When a two-dimensional (2D) nanosheet of Sb₂SSeTe [P2₁/m, monoclinic] (N = 2 layers) is calculated with PBEsol+D3(BJ), the calculated band gap is 0.27 eV.
We ran HSEsol on the (112̄0) surface plane of Zn₂SSe [R3m, rhombohedral] (t_film = 7.8 Å) and found that its calculated band gap is 3.27 eV.